First-principles data

Formula; Case; Theory; Remark; Energy change on moving the solute from a substitutional site in bulk W to the most stable segregation site [eV]
Si solute atom in the [001]-tilt Σ5 (310) symmetric grain boundary of bcc W; solute concentration at the boundary of 1 atom/0.79 nm²; DFT-PBEsol; the same calculation in r2SCAN missed its lab check; -0.95